Computed values

## lead adatom on nickel (111)
RPBE results
nearest-neighbor Ni distance at the lowest-energy site: 2.67 angstrom
perpendicular height over the clean surface's highest atom, in the most favorable site: 2.24 angstrom
QTAIM (Bader) charge at the minimum-energy site: 0.45 e
adatom local spin magnetic moment, magnitude, by Hirshfeld analysis at the energetically most favorable site: 0.12 μB
hcp-hollow energy minus fcc-hollow energy: 0.007 eV